DFT results

crystal, symmetry, case, method, remark, result
bare W(110) slab, -, "hexamethyldisilazane adsorbed, lateral cell area 1.13 nm², under 10 Pa of gas", transition-state theory on rev-vdW-DF2//r2SCAN+rVV10, this method missed its lab check on desorption, "log10 of the equilibrium fractional coverage by the intact molecule at 250 °C, ignoring reactions -8.3"
"dissociative attachment of a free electron to RuCl2Br (gas phase, products RuClBr⁻ and Cl)", -, -, PBE0-D3(BJ)//ωB97X-D3(BJ), not checked against measurements, thermochemical threshold at 0 K -0.01 eV
TiSi, Pnma, Si on Ti's site, PBEsol + dilute-defect thermodynamics, not checked against measurements, "Arrhenius formation energy at 300 °C at exact stoichiometry 3.36 eV; apparent defect formation energy at 300 °C, 0.2 at.% excess Si 0.00 eV; apparent defect formation energy at 300 °C, 0.2 at.% excess Ti 6.70 eV"
amorphous In-Ga-Zn oxide (In:Ga:Zn = 1:4:1), -, "Ga atom (bonded to 4 O at 1.84 to 1.89 Å) (the lower in coupling of 2 such), defect-free, quenched sample 2", r2SCAN with semicore states, such values missed their lab check; a learned potential made the glass, gallium-71 quadrupolar coupling C_Q -19.5 MHz
clean (10-10) surface of AlN, -, "surface N atom (bonded to H and 3 Al; level with the adsorbate-free surface's top heavy atom) beside reacted HCl (split into Cl (on Al) and H (on N)), at a coverage of 1.08/nm²", HSE06 ΔSCF on r2SCAN+rVV10 geometries, "its lab check passed, but had no case like this; other products may be lower", "N 1s BE (vs. E_vac of the adsorbate-free surface, one-point calibration to experiment) 402.25 eV; N 1s core-level shift with respect to the substrate line 1.13 eV"
bare Ru(0001) slab, -, "tetrakis(dimethylamido)hafnium adsorbed on a full inhibitor layer of methanesulfonic acid (bound by MeSO3H → CH3SO3* + ½ H2; 5.7 per nm²), lateral cell area 1.57 nm², under 10 Pa of gas", transition-state theory on rev-vdW-DF2//r2SCAN+rVV10, not checked against measurements; with estimated vibrations, "log10 of the equilibrium fractional coverage by the intact molecule at 250 °C, ignoring reactions -10.5"
the reaction C2H5* → C2H4* + H* on Pt(111), -, -, harmonic transition-state theory on r2SCAN+rVV10//rev-vdW-DF2, the same calculation in rev-vdW-DF2 missed its lab check on barriers, "log10 k_fwd (s⁻¹) at 200 °C 7.6; log10 k_fwd (s⁻¹) at 300 °C 8.4; log10 k_fwd (s⁻¹) at 400 °C 9.0; log10 of the reverse rate coefficient in s⁻¹ per surface site at 300 °C, for unit coverages of the reacting species 4.5"
α-quartz SiO2, P3221, interstitial F, r2SCAN meta-GGA, -, "r_min(F–Si), charge state q = 0 1.68 Å; r_min(F–Si), charge state q = -1 1.73 Å"
clean AlN(11-20), -, "neutral P atom on N's site, 1.07 nm² cell", r2SCAN+rVV10, "its k-points omit Γ, so the gap may be too wide", calculated gap of the thin slab with its surface states (with P in the fifth atomic layer) 3.58 eV
amorphous HfO2 with 6.7 OH groups/nm², -, "surface Hf atom (bonded to 6 O, and to Cl of the adsorbate; 3.1 Å below the adsorbate-free surface's top heavy atom) beside the adsorbed product of the step O-H* + HfCl4 → O-HfCl3* + HCl, at a coverage of 0.84/nm²", r2SCAN ΔSCF on r2SCAN+rVV10 geometries, "its lab check passed, but had no case like this; one small patch, and a learned potential made the glass; its calibration, in a metal, may not carry over; the product may have lower forms; less sure for a transition metal in a compound", "Hf 4f7/2 BE (vs. E_vac of the adsorbate-free surface, one-point calibration to experiment) 21.07 eV"
isolated neutral F–Si atom pair, -, "pair energy minus the sum of the isolated-atom energies, lowest state found", scalar-relativistic ωB97M-V, not checked against measurements, potential energy of interaction with the atoms 0.1 Å apart 9483.1 eV; potential energy of interaction with the atoms 0.125 Å apart 6661.2 eV; potential energy of interaction with the atoms 0.15 Å apart 4927.8 eV; potential energy of interaction with the atoms 0.2 Å apart 2964.1 eV; potential energy of interaction with the atoms 0.25 Å apart 1896.0 eV; potential energy of interaction with the atoms 0.3 Å apart 1256.3 eV
Ti-terminated rock-salt TiN(111) / MnP-type NiSi(010) junction, -, "stacking from bottom to top, 15:4 coincidence cell, strain ≤ 3%, close-packed rows rotated by 6° from one crystal to the next", LAK + Landauer transport, the same calculation in r2SCAN missed its lab check on sharp joins of pure metals; an idealized interface, areal resistance 2.15 fΩ m²; mean probability of reflection for electrons arriving from the underlying TiN 77.5 %; mean electron reflection probability for incidence from the upper NiSi 48.6 %; Landauer conductance divided by cross-sectional area 0.2937 ×10¹⁵ S/m²